the aqueous [Bi(SO4)2(H2O)6]⁻ ion (distorted dodecahedral, singlet, ligand bound by 2 sulfuryl O; ligand, in any protonation state: sulfate) was studied in ωB97M-V/SMD//B3LYP-D4 with no outer waters, where its lowest Wiberg bond order from Bi to the ligand's sulfuryl O equals 0.27, its highest Wiberg bond order from Bi to the ligand's sulfuryl O equals 0.28, its lowest Bi–OH2 Wiberg bond index equals 0.17 and its maximum Bi–OH₂ Wiberg bond index equals 0.33.